[r2SCAN meta-GGA] tetragonal (P42/nmc) Hf0.5Zr0.5O2, clamped to the polar phase's (011) plane at -2% biaxial strain, in its own lowest orientation, one quasi-random Hf16Zr16O64 cell (remark: not checked against measurements; the tetragonal cell is distorted, and is tetragonal only on average): orientationally averaged ε_∞ = 4.87
[r2SCAN meta-GGA] monoclinic (P21/c) Hf0.5Zr0.5O2 with Y on 12.5% of the cation sites, Ge on 6.25% of the cation sites and compensating vacancies on 3.12% of the O sites, stress-free, one quasi-random Hf13Zr13Y4Ge2O62 cell (remark: not checked against measurements): orientationally averaged ε_∞ = 4.51
[r2SCAN+rVV10] tetragonal (P42/nmc) ZrO2 with Gd on 6.25% of the cation sites and F on 3.12% of the anion sites, stress-free, one quasi-random Zr30Gd2O62F2 cell (remark: not checked against measurements): orientationally averaged ε_∞ = 4.98
[DFT-LDA] tetragonal P42/nmc ZrO₂ with Gd and Nb substituting 12.5% and 12.5% of the cations, respectively, stress-free, one quasi-random Zr24Gd4Nb4O64 cell (remark: not checked against measurements): orientationally averaged ε_∞ = 5.60
[DFT-LDA] monoclinic (P21/c) HfO₂ where Al and Si occupy 6.25% and 3.12% of the cation sites and compensating vacancies occupy 1.56% of the O sites, stress-free, one quasi-random Hf29Al2SiO63 cell (remark: not checked against measurements): orientationally averaged ε_∞ = 4.80
[r2SCAN+rVV10] polar orthorhombic HfO₂ (space group 29) with cation-site Gd at 12.5% and compensating O vacancies on 3.12% of the O sublattice, stress-free, one quasi-random Hf28Gd4O62 cell (remark: not checked against measurements): orientationally averaged ε_∞ = 4.62
[r2SCAN meta-GGA] polar orthorhombic (Pca21) HfO2 with Dy on 6.25% of the cation sites and compensating vacancies on 1.56% of the O sites, stress-free, one quasi-random Hf30Dy2O63 cell (remark: not checked against measurements): orientationally averaged ε_∞ = 4.65
[r2SCAN+rVV10] polar orthorhombic (Pca21) Hf0.5Zr0.5O2 with Ge on 3.12% of the cation sites and Ti on 3.12% of the cation sites, stress-free, one quasi-random Hf15Zr15GeTiO64 cell (remark: not checked against measurements): orientationally averaged ε_∞ = 4.93
[DFT-LDA] 12.5% Ce-substituted monoclinic ZrO₂, P21/c, with dopant layers occupying successive neighbouring cation planes perpendicular to c of the polar phase, stress-free, Zr28Ce4O64 cell (remark: not checked against measurements): orientationally averaged ε_∞ = 5.58
[HSE06 hybrid DFT] tetragonal (P42/nmc) Hf0.5Zr0.5O2 with Si on 6.25% of the cation sites and uncompensated vacancies on 1.56% of the O sites, stress-free, one quasi-random Hf15Zr15Si2O63 cell (remark: not checked against measurements; the tetragonal cell is distorted, and is tetragonal only on average; the cell is held, and may deform if free): orientationally averaged ε_∞ = 4.64
[r2SCAN meta-GGA] polar orthorhombic (Pca21) ZrO2 with La on 12.5% of the cation sites and F on 6.25% of the anion sites, stress-free, one quasi-random Zr28La4O60F4 cell (remark: not checked against measurements): orientationally averaged ε_∞ = 4.80
[HSE06 hybrid DFT] polar orthorhombic HfO₂ (space group Pca2_1) with compensating V_O on 1.56% of O sites and Al on 6.25% of cation sites, the dopants filling adjacent cation planes normal to the b axis in turn, stress-free, Hf30Al2O63 cell (remark: not checked against measurements): orientationally averaged ε_∞ = 4.30
[DFT (PBEsol)] P21/c monoclinic phase of Hf₀.₅Zr₀.₅O₂ with Mg dopants at 3.12% of cation sites and charge-neutralizing O vacancies at 1.56% of sites, stress-free, one quasi-random Zr16Hf15MgO63 cell (remark: not checked against measurements): orientationally averaged ε_∞ = 5.05
[r2SCAN meta-GGA] monoclinic P21/c Hf₀.₅Zr₀.₅O₂ doped with 37.5% Ti on the cation sites, stress-free, one quasi-random Ti12Hf10Zr10O64 cell (remark: not checked against measurements): orientationally averaged ε_∞ = 5.36
[HSE06 hybrid DFT] 12.5% Ce-substituted polar orthorhombic HfO₂ (Pca21) with layer-by-layer dopant filling of adjacent cation planes normal to a, stress-free, Hf28Ce4O64 cell (remark: not checked against measurements): orientationally averaged ε_∞ = 4.57
[HSE06 hybrid DFT] tetragonal (P42/nmc) ZrO2 with Sr on 3.12% of the cation sites and Ta on 6.25% of the cation sites, stress-free, one quasi-random Zr29Ta2SrO64 cell (remark: not checked against measurements; the tetragonal cell is distorted, and is tetragonal only on average): orientationally averaged ε_∞ = 4.71
[DFT-LDA] Ti-doped tetragonal ZrO₂ (P42/nmc) with 18.8% of the cation sites substituted, stress-free, one quasi-random Zr26Ti6O64 cell (remark: not checked against measurements): orientationally averaged ε_∞ = 5.84
[r2SCAN+rVV10] Ti-doped tetragonal Hf₀.₅Zr₀.₅O₂ (P42/nmc) with 12.5% of the cation sites substituted, clamped to the polar phase's (111) plane at 0% biaxial strain, in its own lowest orientation, one quasi-random Hf14Zr14Ti4O64 cell (remark: not checked against measurements; the tetragonal cell is distorted, and is tetragonal only on average): orientationally averaged ε_∞ = 5.05
[DFT-LDA] polar orthorhombic (Pca21) ZrO₂ with Sc on 6.25% of the cation sites and V on 6.25% of the cation sites, stress-free, one quasi-random Zr28Sc2V2O64 cell (remark: not checked against measurements): orientationally averaged ε_∞ = 5.75
[HSE06 hybrid DFT] monoclinic (P21/c) Hf₀.₅Zr₀.₅O₂ with Gd on 6.25% of cation sites and F on 3.12% of anion sites, stress-free, one quasi-random Hf15Zr15Gd2O62F2 cell (remark: not checked against measurements): orientationally averaged ε_∞ = 4.30
[r2SCAN+rVV10] polar orthorhombic HfO₂ (space group 29) with cation-site Lu at 18.8% and compensating O vacancies on 4.69% of the O sublattice, stress-free, one quasi-random Hf26Lu6O61 cell (remark: not checked against measurements; the polar phase is strongly distorted; a more distorted form of the stress-free polar phase is lower): orientationally averaged ε_∞ = 4.55
[DFT-LDA] tetragonal (P42/nmc) Hf0.5Zr0.5O2 with Mg on 3.12% of the cation sites and compensating vacancies on 1.56% of the O sites, clamped to the polar phase's (111) plane at -2% biaxial strain, in its own lowest orientation, one quasi-random Zr16Hf15MgO63 cell (remark: not checked against measurements; the tetragonal cell is distorted, and is tetragonal only on average): orientationally averaged ε_∞ = 5.26
[r2SCAN meta-GGA] polar orthorhombic (Pca21) ZrO₂ with Sc on 9.38% of the cation sites and V on 9.38% of the cation sites, stress-free, one quasi-random Zr26Sc3V3O64 cell (remark: not checked against measurements): orientationally averaged ε_∞ = 5.23
[HSE06 hybrid DFT] monoclinic (P21/c) ZrO₂ where La and Ga occupy 6.25% and 6.25% of the cation sites and compensating vacancies occupy 3.12% of the O sites, stress-free, one quasi-random Zr28La2Ga2O62 cell (remark: not checked against measurements): orientationally averaged ε_∞ = 4.41
[r2SCAN+rVV10] Ca-doped, O-deficient tetragonal Hf₀.₅Zr₀.₅O₂ (P42/nmc) with Ca on 3.12% of cation sites and compensating vacancies on 1.56% of O sites, stress-free, one quasi-random Zr16Hf15CaO63 cell (remark: not checked against measurements): orientationally averaged ε_∞ = 4.88
[r2SCAN meta-GGA] polar orthorhombic (Pca21) HfO2 with Si on 6.25% of the cation sites, stress-free, one quasi-random Hf30Si2O64 cell (remark: not checked against measurements): orientationally averaged ε_∞ = 4.61
[r2SCAN+rVV10] tetragonal (P42/nmc) ZrO2 with Ce on 25% of the cation sites, stress-free, one quasi-random Zr24Ce8O64 cell (remark: not checked against measurements): orientationally averaged ε_∞ = 5.60
[r2SCAN meta-GGA] Sc-doped, O-deficient tetragonal ZrO₂ (P42/nmc) with Sc on 6.25% of cation sites and compensating vacancies on 1.56% of O sites, clamped to the polar phase's (001) plane at -1% biaxial strain, in its own lowest orientation, one quasi-random Zr30Sc2O63 cell (remark: not checked against measurements): orientationally averaged ε_∞ = 5.03
[DFT (PBEsol)] monoclinic (P21/c) Hf₀.₅Zr₀.₅O₂ with Al on 3.12% of cation sites and F on 1.56% of anion sites, stress-free, one quasi-random Zr16Hf15AlO63F cell (remark: not checked against measurements): orientationally averaged ε_∞ = 5.05
[DFT-LDA] tetragonal (P42/nmc) ZrO₂ doped with Sn on 6.25% of the cation sites, plus uncompensated vacancies on 1.56% of the O sites, stress-free, one quasi-random Zr30Sn2O63 cell (remark: not checked against measurements): orientationally averaged ε_∞ = 5.66
[r2SCAN meta-GGA] monoclinic HfO₂ (P21/c), stress-free (remark: not checked against measurements): orientationally averaged ε_∞ = 4.55
[DFT-LDA] Y-doped, O-deficient tetragonal Hf₀.₅Zr₀.₅O₂ (P42/nmc) with Y on 6.25% of cation sites and compensating vacancies on 1.56% of O sites, clamped to the polar phase's (001) plane at 0% biaxial strain, in its own lowest orientation, one quasi-random Hf15Zr15Y2O63 cell (remark: not checked against measurements; the tetragonal cell is distorted, and is tetragonal only on average): orientationally averaged ε_∞ = 5.26